Within HSE06 on r2SCAN geometries, an interstitial Ni atom in porous organosilicate glass (SiCOH) with two methyls per three Si atoms (q = 0, ensemble mean over amorphous models, lowest-energy site in each) (remark: not checked against measurements; the glass is a bond-switching model) is found to have a formation energy with μ_Ni set to the energy of an isolated Ni atom of -0.78 eV.
A surface O atom (bonded to 2 La, and to Ta of the adsorbate; 0.1 Å below the adsorbate-free surface's top heavy atom) beside the adsorbed product of the step O-H* + Ta(NtBu)(NEt2)3 → O-Ta(NtBu)(NEt2)2* + HNEt2 on hydroxylated hexagonal La2O3(0001), with 10.0 OH per nm² (coverage 0.83 per nm²) was studied in PBEsol ΔSCF on r2SCAN+rVV10 geometries (remark: its lab check passed, but had no case like this; one of several forms of this termination; the surface is metastable, as it has a lower form; the substrate's O line converged slowly; the product may have lower forms; a little less sure, as it converged slowly), where its ΔEB(O 1s) relative to the substrate line equals 0.59 eV.
Within harmonic transition-state theory on RPBE//rev-vdW-DF2, the reaction Ir(C2H4)2(acac)* → Ir(C2H4)2* + acac* on Ir(111) precovered with 7.4 O per nm² (1.61 nm² cell, acac: acetylacetonate) (remark: may be too fast, as any rise to the separated fragments isn't counted) is found to have a log₁₀ of the reaction probability per gas-surface collision at 300 °C, without blocking by the layer of -26.3.
an isolated ZnO(110) slab of 10 cation planes built from the B1 (Fm-3m) phase (2×2 slab, coverage of 3 HF per 51 Å² on each face) was studied in r2SCAN+rVV10 (remark: not checked against measurements; sensitive to the arrangement of H; the k-mesh can miss a band edge), where its mean electron affinity χ of the two faces, referenced to the bulk conduction band minimum equals 4.45 eV.
Within hybrid DFT (HSE06), the Ta-F pair (Ta_Hf–F_O) in HfO4Zr (space group #7) (polar orthorhombic phase, Hf and Zr in alternate (001) planes, charge -1, spin 1/2, on the O site with 2 Hf and 2 Zr at a mean 2.19 Å, about C1 symmetry, nucleus: O with 1 Hf at 2.09 Å, 1 Ta at 2.09 Å and 1 Zr at 2.13 Å, 2.09 Å from the atom with the most spin) (remark: this charge is never the stable one) is found to have a ¹⁷O A-tensor eigenvalue of smallest magnitude of -3.11 MHz, an intermediate-magnitude principal value of the ¹⁷O hyperfine tensor of -3.54 MHz, a ¹⁷O HFC principal value Aii (greatest in magnitude) of -21.1 MHz and a core correction A1c to the ¹⁷O Fermi-contact hyperfine coupling of 3.00 MHz.
Within HSE06 on r2SCAN geometries, an W atom inserted into amorphous LaAlO3 (defect charge +4, ensemble average over cells) (remark: not checked against measurements; a learned potential made the glass; a lower path may be missing) is found to have an Em for migration 10 Å away from the lowest-energy site of 3.54 eV.
The reaction O-BMe2* + NH3 → O-BMe(NH2)* + CH4 (co-reactant's ligand exchange; following O-H* + BMe3 → O-BMe2* + CH4; the grafted B is bonded to one O of the surface) on α-cristobalite SiO2(101) with a single-silanol density of 4.9 nm⁻² (A_cell = 1.63 nm²) was studied in r2SCAN+rVV10, where its energy of the slab's highest occupied state with respect to vacuum prior to reaction equals -7.34 eV, its lowest unoccupied orbital energy of the unreacted slab on the vacuum scale equals -1.45 eV and its change in outward dipole moment per cell from the initial surface to the transition state equals 0.56 e Å.
Within PBE0-D3(BJ)/SMD//B3LYP-D4, the aqueous reaction SiF2(CH3)(OSiH3) + H2O → SiF2(OH)(CH3) + SiH3(OH) (undissociated molecules at 1 mol/L in pure water, no explicit solvent) (remark: checked against only a few measurements) is found to have a G(products) − G(reactants) at 25 °C of 4.6 kJ/mol.
An H atom (neighbours In at 1.77 Å (which has 5 O), In at 2.15 Å (6 O); nearest O at 2.54 and 2.58 Å) at interstitial H (charge -1; as H on metal; nearest metals In at 1.8 Å, In at 2.1 Å, Ga at 2.7 Å, In at 3.2 Å and Ga at 3.4 Å) in a-In-Ga-O (cation ratio In:Ga = 1:1) was studied in HSE06 on r2SCAN geometries (remark: such values missed their lab check, which had only other elements; a learned potential made the glass; usually not the lowest form at this charge; includes a lasting rearrangement of the glass), where its ²H QCC (C_Q) equals 0.057 MHz and its quadrupolar asymmetry parameter ηQ equals 0.28.
Within DFT (r2SCAN), Ru on N's site in Ta4N3 (space group I4/mmm) (vacancy-ordered rock-salt structure, the lowest of the inequivalent sites) (remark: not checked against measurements; the ideal crystal is unstable in this method) is found to have a solution energy of Ru relative to bulk Ru and N2 of 7.81 eV.
Within rev-vdW-DF2, the elementary step CH3CH(CH3)OH* ⟶ CH3CH(CH2)OH* + H* on a Ru(0001) surface precovered with 1,5-cyclooctadiene at 1.3 nm⁻² (1.59 nm² cell, cod: 1,5-cyclooctadiene) (remark: this method missed its lab check on clean surfaces' barriers) is found to have an intrinsic activation energy of the surface step, from the adsorbed reactant of 0.76 eV.
An O atom (bonded to 2 In, 1 Ga and 1 Zn at 1.96 to 2.25 Å) in amorphous In-Ga-Zn oxide (In:Ga:Zn = 2:1:3) (defect-free, quenched sample 3) was studied in LAK on r2SCAN geometries (remark: such values missed their lab check; a learned potential made the glass), where its ¹⁷O QCC (C_Q) equals 1.59 MHz.
The H-Ta pair (H_i–Ta_W) in tungstenite (S2W) (space group #194) (2H polytype, at the measured lattice, charge 0, C2v symmetry, local vibrational mode: the highest of 4) was studied in DFT (r2SCAN), where its harmonic frequency equals 1628 cm⁻¹ and its harmonic wavenumber with deuterium substituted for the hydrogen atom of the defect equals 1154 cm⁻¹.
Within rev-vdW-DF2, an ordered monolayer of the carboxylic acid C3H6O2 (R-COOH → RCOO* + ½ H2, R = ethyl) on bare Ni(111) (4.81 molecules per nm², 1 per cell) (remark: this kind of calculation missed its lab check) is found to have a monolayer height, measured from the uncoated surface's highest atom to the molecules' highest atom with H omitted of 4.5 Å.
the gas-phase reaction NbCl5(AsH3) → NbCl5 + AsH3 was studied in a collision-limit estimate on ωB97M-V//PBE0-D3(BJ) (remark: not checked against measurements; at the collision or kT/h limit), where its log10 of the upper-bound first-order rate constant (s⁻¹) in the high-pressure limit at 300 °C equals 13.1.
Si self-diffusion in bulk diamond-cubic Si (q = 0 e) was studied in DFT (r2SCAN) (remark: not checked against measurements), where its migration barrier of the Si self-interstitial equals 0.28 eV.
Within harmonic transition-state theory on r2SCAN+rVV10//rev-vdW-DF2, the loss of one F atom from adsorbed SiFI3 to the Co/Si-terminated CoSi2(110) surface, leaving SiI3* and F* (remark: the same calculation in rev-vdW-DF2 missed its lab check on barriers; the path may rise further; only an estimate, as no saddle converged; further bonds break past the saddle) is found to have a base-10 logarithm of the forward reaction rate constant in s⁻¹ at 200 °C of 12.1, a base-10 logarithm of the forward reaction rate constant in s⁻¹ at 300 °C of 12.1, a base-10 logarithm of the forward reaction rate constant in s⁻¹ at 400 °C of 12.1, a 300 °C reverse rate constant per site at unit coverages, log10(k/s⁻¹) of 3.4 and a log10 of the fraction of gas-phase collisions with the surface that lead to reaction at 300 °C of 0.0.
Within hybrid DFT (HSE06), Zr adatom on free-standing monolayer 2H-MoTe2 (remark: the same atoms are lower as another defect; such sites, shapes and spins missed their lab check) is found to have a vertical distance of Zr above the outermost atomic plane, charge -1 of 1.74 Å and a Zr Bader charge, charge state -1 of 0.92 e.
Ti substituting for Ga (Ti_Ga) in zinc blende GaP (net spin moment: 1 μB for charge 0, 2 μB for charge -1) was studied in DD-r2SCAN (remark: such values missed their lab check), where its emission linewidth at 0 K for electron capture by the 0 charge state equals 0.13 eV and its FWHM at 0 K of the luminescence from hole capture by a centre of charge -1 equals 0.13 eV.
antipolar Pbca Hf0.5Zr0.5O2 co-doped with 12.5% Ta on the cation sublattice and 6.25% N on the anion sublattice (unstressed, disorder represented by a single Hf14Zr14Ta4O60N4 quasirandom cell) was studied in DFT (PBEsol) (remark: not checked against measurements), where its computed band gap Eg (counting any defect levels) equals 2.84 eV.
Within optB88-vdW//rev-vdW-DF2, atomic F adsorbed on Si-terminated tetragonal MoSi2(112) precovered with 16.9 F per nm² (1.24 nm² cell) (remark: the same calculation in rev-vdW-DF2 missed its lab check on clean surfaces; the surface itself rearranges; the layer has a lower arrangement that the search missed; may include a further rebuilding of the surface) is found to have a ΔE_ads (negative for stable adsorption) of -4.61 eV and a shift in adsorption energy vs. the clean surface (positive if weaker) of 0.99 eV.
Within HISS, the vacancy-Si pair (V_As–Si_As) in ZB AsGa (net spin moment: 0 μB for charge 0, 1 μB for charge -1) (remark: one charge is never the lowest (negative U); such values missed their lab check) is found to have a structural relaxation energy of the q = 0 state from the atomic positions of the q = -1 state of 0.44 eV, a Huang–Rhys factor S for relaxation in charge state 0 from the geometry of charge state -1 of 34, a 1D effective phonon energy ħΩ, charge 0, 0/-1 CCD of 13 meV, a structural relaxation energy of the q = -1 state from the atomic positions of the q = 0 state of 0.48 eV, a Huang–Rhys factor S for relaxation in charge state -1 from the geometry of charge state 0 of 35 and a 1D effective phonon energy ħΩ, charge -1, 0/-1 CCD of 14 meV.
the reaction Sc(acac)3* → Sc(CH3C(O)CHC(CH2)O)(acac)2* + H* on Al/Sc-terminated Al3Sc(111) precovered with 3.4 C2H5 per nm² (2.03 nm² cell, acac: acetylacetonate) was studied in optB88-vdW//rev-vdW-DF2 (remark: the same calculation in rev-vdW-DF2 missed its lab check on clean surfaces' barriers; any barrier to entering the layer is left out), where its transition-state energy referenced to the vapour-phase reactant equals -0.81 eV.
The reaction H2(g) + C2H5* → H* + C2H6(g) (exchange with a surface group; the molecule's H atom bonds to the surface group's C atom, and the rest of the molecule stays on the surface) at a surface In atom on H-terminated InN(0001) apart from the reaction site (3/4 ML H, with an H-terminated In neighbour, 1.30 nm² supercell) was studied in transition-state theory on RPBE//r2SCAN+rVV10 (remark: not checked against measurements), where its log10 of the reaction rate per free site in s⁻¹ from the gas at 1 Torr and 400 °C equals -4.1, its log10 of the reaction rate per free site in s⁻¹ from the gas at 1 Torr and 550 °C equals -2.7 and its log10 of the reaction rate per free site in s⁻¹ from the gas at 1 Torr and 700 °C equals -1.7.